DFT results

1. tetragonal SiTe2 [I41/acd]: r2SCAN meta-GGA net magnetization 0.00 μB/atom
2. monoclinic HoGeF7 [P21/c]: r²SCAN0 (remark: 4f levels left out) calculated direct gap Eg^dir 10.31 eV
3. orthorhombic AuPo2Te3 [Cmcm]: DFT-LDA theoretical density 9.38 g cm⁻³, formation energy ΔEcp relative to the most competing phases 55 meV per atom, total density of states (TDOS) at EF 0.57 per eV per atom
4. LiCu2Al [P63/mmc]: r2SCAN meta-GGA volume per atom 13.7 Å³ per atom
5. monoclinic BaThN4 (barium thorium nitride) [C2]: DFT (PBEsol) heat of formation -0.92 eV per atom
6. Mg3ZrNi8Ga3Ge [Pm-3m]: a learned potential, at 300 K with vibrations, on a structure that the potential relaxed and DFT didn't mean atomic volume at room temperature from a machine-learned force field with lattice vibrations 13.20 Å³ per atom
7. hexagonal intermetallic InSn4 [P6/mmm]: r2SCAN meta-GGA net magnetization 0.00 μB/atom
8. orthorhombic KZnInSbAs(511) slab [Pnma]: r²SCAN+rVV10 γ_surf 0.59 J/m^2